According to r²SCAN+rVV10, SnIn2Se4 (R-3m) (remark: without LO-TO splitting) has a top zone-centre optical mode of 199 1/cm.

According to r2SCAN, GaAlB3N5 (R3m) (+1.5% (0001) biaxial strain, out-of-plane dimension fixed) (remark: without LO-TO splitting) has a top zone-centre optical mode of 1222 1/cm.

At the PET-OMAD-S+D3(BJ) (machine-learned potential) level, LuGa4N5 (I4/m) shows a lowest optical-branch frequency at the BZ center (negative for an imaginary mode) of -118.0 1/cm.

According to PBEsol, MoSi2-type Ti2Pd (-0.75% equibiaxial strain in (110)) has a lowest optical-branch frequency at the BZ center (negative for an imaginary mode) of 156.4 1/cm.

According to BLYP, KLi2As (R3m) has a compression modulus of 19 GPa.

According to PBEsol, SrMg2PtCd (I4mm) (fixed SrMg2PtIn cell) has a ρ × λ parallel to the c axis of 14.26 10⁻¹⁶ Ω m².

According to PBEsol, Pd2Cd3 (P-3m1) has a calculated bandgap energy of 0.00 eV.

At the r2SCAN level, CaAgIn2 (R3m) shows a cell volume per atom of 26.4 Å³/atom.